Calculated properties

crystal; space group; system; method; remark; result
InGaZnO4 (amorphous, quench rate = 3 K/ps); -; O atom (bonded to 3 Ga at 1.86 to 1.93 Å), quenched sample no. 2, free of defects; HSE06 on r2SCAN geometries; "such values missed their lab check; a learned potential made the glass"; C_Q(¹⁷O) 6.57 MHz
alpha-Al2O3; R-3c, rhombohedral; rhodium-on-aluminum substitution, global-minimum configuration found for each charge state; hybrid DFT (HSE06); not checked against measurements; "formation energy relative to the unstrained crystal at -1.5% hydrostatic volume strain, defect charge 0 132 meV; formation energy relative to the unstrained crystal at +1.5% hydrostatic volume strain, defect charge 0 -126 meV; strain-induced shift in formation energy under -2% in-plane biaxial strain on (001), charge state q = 0 269 meV; strain-induced shift in formation energy under +2% in-plane biaxial strain on (001), charge state q = 0 -277 meV; E_form(ε = -1%) − E_form(ε = 0), uniaxial σ ∥ [100], q = 0, lowest-energy orientation 48 meV; E_form(ε = +1%) − E_form(ε = 0), uniaxial σ ∥ [100], q = 0, lowest-energy orientation -48 meV"